Simulation summary

At the DD-PBE0 on HSE06 geometries level, an O–N defect pair (O_P–N_P) in zinc-blende GaP (F-43m) (charge 0, spin 1/2, about Cs symmetry, nucleus: P with 4 Ga at 2.35 to 2.43 Å, 2.43 Å from the atom with the most spin, mean of 2 alike) (remark: the isotropic part lacks core polarization) shows an isotropic ³¹P hyperfine coupling a of 132 MHz and an axial ³¹P hyperfine coupling b (A∥ = a + 2b) of 20.7 MHz.
According to r2SCAN on HSE06 geometries, P on Si's site next to a vacancy of Si in 3C-SiC (F-43m) (3C polytype, charge 0, spin 3/2, about Cs symmetry, nucleus: P with 4 C at 1.75 to 1.84 Å, part of the defect, 4.91 Å from the atom with the most spin) (remark: the isotropic part lacks core polarization) has an isotropic ³¹P hyperfine coupling a of -13.8 MHz and an axial ³¹P hyperfine coupling b (A∥ = a + 2b) of -0.38 MHz.